DFT results

formula; space group; theory; N(E) within ~0.4 eV of EF [states/eV per atom]
CuYSi; P63/mmc; AM05; 0.484